Simulation summary

DFT-r2SCAN run on Mg-substituted 4H-SiC (P63mc, 6.25% of Si atoms replaced, dopant density 3.0×10²¹ cm⁻³), periodic array of neutral dopants, site beside 4 C (quasi-cubic), at the undoped r2SCAN lattice, site symmetry 3m (remark: not checked against measurements; another form is close in energy, and other methods may prefer it) finished: average bond length around Mg = 2.084 Å, distance from Mg to its closest neighboring atom = 2.075 Å, maximum nearest-neighbour distance of Mg = 2.087 Å, displacement Δr of Mg relative to the host lattice site = 0.02 Å, net magnetic moment per dopant = 2 Bohr magnetons, average first-nearest-neighbor (1NN) distance at the host site prior to substitution = 1.885 Å